According to HSE, nitrogen substituting for oxygen paired with an indium-site vacancy in monoclinic indium gallium zinc oxide (InGaZnO₄) (P2/m, no. 10) (ordered alloy) (remark: N_O–v_In(+4) may not be converged) has a net spin magnetic moment ms at defect charge +4 of 0 μ_B. According to HSE, the (001) surface of IrP2 (P21/c) (ending in P over P and Ir, from the bulk band edges) has an electron affinity of 4.42 eV. According to r²SCAN, the (1̄21) surface plane of triclinic silver bismuth sulfide (Ag₂BiS₃) (P1̄, no. 2) (terminated by 2 S (out of 3 S) over Ag₄Bi₂) has a work function φ of 5.35 eV. According to r²SCAN+U+rVV10, rhombohedral iron bromide (FeBr₃) (R3̄, no. 148) has a computed energy band gap of an isolated layer of 1.71 eV and a computed minimum spin-conserving direct band gap of the monolayer of 1.88 eV.